Computed values

[HSE06 ΔSCF on r2SCAN+rVV10 geometries] bare wurtzite ZnO(10-10), surface Zn atom (bonded to 3 O, and to Cl of the adsorbate; 0.1 Å above the adsorbate-free surface's top heavy atom; one of 3 alike) beside reacted MoO2Cl2 (split into ClMoO2 (on O and Zn) and Cl (on Zn)), coverage 0.75 per nm² (remark: its lab check passed, but had no case like this; other products may be lower): XPS chemical shift of Zn 2p3/2 from the substrate component = 0.63 eV